CdHg2STe2 (100) (Imm2), 11.2 Å film by HISS+SOC => electron affinity (EA) 4.33 eV
Zr2TiS3Se3 (Cm), sheet, 2 layers by rVV10 => cleavage energy E_cl 0.40 J/m2
Hf2Nb4CN5 (P3m1), neutral Nb vacancy (site 4 of 4), 48-atom cell, from the pure elements by r2SCAN+SOC (remark: doubtful: it includes the strain energy of another functional's geometry) => energy of formation 2.61 eV
Zr4PtCu (110) (P4/mmm), 9.3 Å film by optB88-vdW (remark: doubtful: it includes the strain energy of another functional's geometry) => surface energy per unit area 1.87 J/m2
VRhSb (110) (F-43m), 4.2 Å film by DFT-LDA => magnetic moment per atom 0.35 μB/atom
Sc5Ir6Sn (C2/m) by optB88-vdW => density of states within about 0.4 eV of the Fermi energy 0.338 states/eV per atom
TiRh2Pd (P4/mmm), neutral Ti vacancy, 32-atom cell, from the pure elements by DFT (PBEsol) => energy of formation 4.65 eV
Ti2GaGe3 (110) (Amm2), 7.7 Å film by r2SCAN+SOC => workfunction 4.34 eV
RbGaPH (11-20) (P3m1), 7.9 Å film by PET-MAD-S 1.6 (machine-learned potential) => surface energy per unit area 0.44 J/m2
NbW2MoCo8 (P3m1), neutral Mo on the W site (next to 12 Co, 1 Mo and 3 W), 36-atom cell, from the pure elements by r2SCAN meta-GGA => energy of formation 0.04 eV
RhSbSe (P2_13), Ge-for-Sb substitution, 1 in 16 by DFT (PBEsol) (remark: doubtful) => energy of substitution 0.78 eV
Cd2GeAs4 (Pnma), Hf-for-Cd substitution, 1 in 8 by r2SCAN+SOC => calculated occupied-unoccupied gap 0.000 eV
Mg5SSe4 (I-4) by r2SCAN meta-GGA => C44 27.05 GPa, highest Γ-point phonon frequency of the simulation cell 323.8 cm⁻¹, ν (Hill average) 0.342, longitudinal acoustic velocity (polycrystalline average) 4.992 km s⁻¹, polycrystalline transverse sound velocity 2.445 km s⁻¹, θ_D from elastic constants 277.6 K
Fe3AuO (Cmcm), N substituting for O, 1 in 6 by HSE06 hybrid DFT => energy of substitution 2.35 eV
ZrTiV3Ir (R3m) by PET-MAD-S 1.6 (machine-learned potential) => bulk modulus K 152 GPa
CuHf2Bi3 (P-4m2) by r2SCAN meta-GGA => density of states within about 0.4 eV of the Fermi energy 0.531 states/eV per atom
Mo2Mn2VCo (C2/m) by PET-OMat-S (machine-learned potential) => polycrystalline shear modulus in the Voigt-Reuss-Hill approximation 91.24 GPa, Young's modulus E in the Hill approximation 242.2 GPa, highest Γ-point phonon frequency of the simulation cell 375.7 cm⁻¹, ΔE_mix vs. R-3m Mo2Mn3Co and R-3m Mo2V3Co -45.53 meV/atom, ν (Hill average) 0.327, longitudinal acoustic velocity (polycrystalline average) 6.292 km s⁻¹
K5PtAuO2 (P4/mmm), S-for-O substitution, 25% S by r2SCAN meta-GGA => unit-cell edge length a 5.468 Å, c-axis length 9.419 Å, mean distance between the dopant and the closest atom 2.287 Å, atomic volume change ΔΩ/Ω_0 10.83 %
Cs2Ba3Cu2Sb2S10 (P-1), Sn substituting for Sb, 1 in 4 by M05-2X (remark: doubtful) => calculated maximum bandgap in the neighbourhood of the Fermi energy 2.602 eV, calculated occupied-unoccupied gap 2.602 eV
Y4Bi3 (I-43d), Sb-for-Bi substitution, 1 in 12 by r2SCAN meta-GGA => density of states within about 0.4 eV of the Fermi energy 0.925 states/eV per atom
Zr4TiNbN6 (P3m1), neutral Nb on the Zr site (site 4 of 4), 48-atom cell, from the pure elements by MACE-MPA-0 (machine-learned potential) (remark: doubtful: the cells may differ in a second way, such as a distortion that only some of them made, so their differences needn't come from the stated change) => energy of formation 1.57 eV
B1 indium nitride, Pd-for-In substitution, 1 in 16 by r2SCAN+D3(BJ) => calculated maximum bandgap in the neighbourhood of the Fermi energy 0.513 eV, calculated occupied-unoccupied gap 0.000 eV [experimental value: undoped InN (P63mc): band gap 0.7 eV (approximate)]
SnGe3Si2N8 (C2/m) by HSE06 hybrid DFT => calculated maximum bandgap in the neighbourhood of the Fermi energy 3.087 eV, calculated occupied-unoccupied gap 3.087 eV
BaSrMg2Bi4 (I4mm), Pb substituting for Bi (site 2 of 3), 1 in 20 by HISS (remark: doubtful) => net spin magnetic moment per cell 0.500 μB, maximum local spin moment 0.045 μB